{"compound": "PtMn5Ti6", "space_group": "Immm", "method": "DFT (r2SCAN)", "total magnetic moment per atom [μB per atom]": 0.20}
{"compound": "V4NaO8", "space_group": "Cm", "method": "r²SCAN+U", "total magnetic moment per atom [μB per atom]": 0.38}
{"compound": "PuCsHCl6", "space_group": "P1", "method": "r²SCAN+U", "total magnetic moment per atom [μB per atom]": 0.44}
{"compound": "Ba3CePu2O9", "space_group": "P-3m1", "method": "r²SCAN+U", "total magnetic moment per atom [μB per atom]": 0.00}
{"compound": "FeNi2Pd6", "space_group": "Fmmm", "method": "DFT (r2SCAN)", "total magnetic moment per atom [μB per atom]": 0.80}
{"compound": "NiNpF6", "space_group": "Fm-3m", "method": "r²SCAN+U", "total magnetic moment per atom [μB per atom]": 0.62}
{"compound": "Pd15VMg4", "space_group": "P4/mmm", "method": "DFT (r2SCAN)", "total magnetic moment per atom [μB per atom]": 0.00}
{"compound": "CrSO4·3H2O", "space_group": "Cc", "method": "r²SCAN+U", "total magnetic moment per atom [μB per atom]": 0.00}
{"compound": "FeLiP3O9", "space_group": "P2_12_12_1", "method": "r²SCAN+U", "total magnetic moment per atom [μB per atom]": 0.29}
{"compound": "Sr3TcO6", "space_group": "P21/c", "method": "DFT (r2SCAN)", "total magnetic moment per atom [μB per atom]": 0.10}
{"compound": "Ce2Co12P7", "space_group": "P-6", "method": "DFT (r2SCAN)", "total magnetic moment per atom [μB per atom]": 0.34}
{"compound": "PuFr2F6", "space_group": "P-3m1", "method": "r²SCAN+U", "total magnetic moment per atom [μB per atom]": 0.44}
{"compound": "V2HfBa3O9", "space_group": "C2", "method": "r²SCAN+U", "total magnetic moment per atom [μB per atom]": 0.00}
{"compound": "YSc4Si4", "space_group": "P212121", "method": "DFT (r2SCAN)", "total magnetic moment per atom [μB per atom]": 0.14}
{"compound": "In3Ti4", "space_group": "P6/mmm", "method": "DFT (r2SCAN)", "total magnetic moment per atom [μB per atom]": 0.00}
{"compound": "PuPb2RbBr8", "space_group": "P2/m", "method": "r²SCAN+rVV10", "total magnetic moment per atom [μB per atom]": 0.42}
{"compound": "RhFr2O3", "space_group": "Cmcm", "method": "r²SCAN+rVV10", "total magnetic moment per atom [μB per atom]": 0.00}
{"compound": "Ce2Na3Cl8", "space_group": "C2/m", "method": "r²SCAN+U", "total magnetic moment per atom [μB per atom]": 0.23}
{"compound": "Al3Mn4Sc2C3", "space_group": "C2/c", "method": "DFT (r2SCAN)", "total magnetic moment per atom [μB per atom]": 0.12}
{"compound": "ZnPtF5", "space_group": "C2/c", "method": "DFT (r2SCAN)", "total magnetic moment per atom [μB per atom]": 0.00}
{"compound": "Ir6CoFe5", "space_group": "C2/m", "method": "DFT (r2SCAN)", "total magnetic moment per atom [μB per atom]": 0.04}
{"compound": "Ti3NiBi", "space_group": "P21/m", "method": "DFT (r2SCAN)", "total magnetic moment per atom [μB per atom]": 0.00}
{"compound": "Ni9MoMg2", "space_group": "R3m", "method": "DFT (r2SCAN)", "total magnetic moment per atom [μB per atom]": 0.13}
{"compound": "BiGaSr4", "space_group": "C2/c", "method": "DFT (r2SCAN)", "total magnetic moment per atom [μB per atom]": 0.17}
{"compound": "Ta5Cr4Mn", "space_group": "P4/mmm", "method": "DFT (r2SCAN)", "total magnetic moment per atom [μB per atom]": 0.00}
{"compound": "Fe4YbBaO7", "space_group": "P2_1", "method": "r²SCAN+U", "total magnetic moment per atom [μB per atom]": 0.00}
{"compound": "CsNaHg2F8", "space_group": "P-1", "method": "DFT (r2SCAN)", "total magnetic moment per atom [μB per atom]": 0.00}
{"compound": "CsLiPuBr6", "space_group": "P-31c", "method": "r²SCAN+rVV10", "total magnetic moment per atom [μB per atom]": 0.44}
{"compound": "Ce2LiNaS4", "space_group": "Imma", "method": "DFT (r2SCAN)", "total magnetic moment per atom [μB per atom]": 0.25}
{"compound": "Sc5Si2Se2", "space_group": "Cmce", "method": "DFT (r2SCAN)", "total magnetic moment per atom [μB per atom]": 0.25}
{"compound": "In3YLa", "space_group": "Cmcm", "method": "DFT (r2SCAN)", "total magnetic moment per atom [μB per atom]": 0.08}
{"compound": "KCu4MgV3O13", "space_group": "P21/m", "method": "DFT (r2SCAN)", "total magnetic moment per atom [μB per atom]": 0.00}